LDA run on C54-titanium disilicide finished: density of states within about 0.2 eV of the Fermi level = 0.361 states/eV per atom
PBEsol run on Mn2ZnAl (P4/mmm) finished: density of states within about 0.2 eV of the Fermi level = 0.692 states/eV per atom, mean Fermi velocity = 3.665 10⁵ m/s, spin polarisation near the Fermi level = -47.71 %, shear modulus (Hill average) = 78.59 GPa, Young's modulus (Hill average) = 197.0 GPa, elastic constant C11 = 259.5 GPa
PBE run on Al2Ti (Fm-3m), (111) surface, 17.8 Å film finished: density of states within about 0.2 eV of the Fermi level = 0.861 states/eV per atom
PBE run on orthorhombic cobalt monoboride (Pnma), (100) facet, thickness t = 10.2 Å (remark: doubtful) finished: density of states within about 0.2 eV of the Fermi level = 0.550 states/eV per atom